NaTl2InF6 [Fm-3m, cubic] / DFT-LDA / TD-DFT reflectivity R at λ = 58.4 nm: 1.5 % / TD-DFT reflectivity R at λ = 30.4 nm: 0.85 % / TDDFT absorption depth at 58.4 nm: 18.6 nm / TDDFT absorption depth at 30.4 nm: 13.8 nm
elpasolite K2LiScF6 [Fm-3m] / DFT-LDA / TD-DFT reflectivity R at λ = 58.4 nm: 3.9 % / TD-DFT reflectivity R at λ = 30.4 nm: 2.29 % / TDDFT absorption depth at 58.4 nm: 12.1 nm / TDDFT absorption depth at 30.4 nm: 9.6 nm
HfPd [Pnma, orthorhombic] / DFT-LDA / TD-DFT reflectivity R at λ = 58.4 nm: 7.6 % / TD-DFT reflectivity R at λ = 30.4 nm: 3.05 % / TDDFT absorption depth at 58.4 nm: 10.1 nm / TDDFT absorption depth at 30.4 nm: 8.1 nm
TaCoP [Pnma, orthorhombic] / DFT-LDA / TD-DFT reflectivity R at λ = 58.4 nm: 37.7 % / TD-DFT reflectivity R at λ = 30.4 nm: 1.75 % / TDDFT absorption depth at 58.4 nm: 7.1 nm / TDDFT absorption depth at 30.4 nm: 9.5 nm
LaAu [Pnma, orthorhombic] / DFT-LDA / TD-DFT reflectivity R at λ = 58.4 nm: 6.5 % / TD-DFT reflectivity R at λ = 30.4 nm: 1.11 % / TDDFT absorption depth at 58.4 nm: 8.5 nm / TDDFT absorption depth at 30.4 nm: 19.4 nm
LiRu2ZnP2 [P4mm] / DFT-LDA / TD-DFT reflectivity R at λ = 58.4 nm: 14.4 % / TD-DFT reflectivity R at λ = 30.4 nm: 0.43 % / TDDFT absorption depth at 58.4 nm: 11.6 nm / TDDFT absorption depth at 30.4 nm: 32.7 nm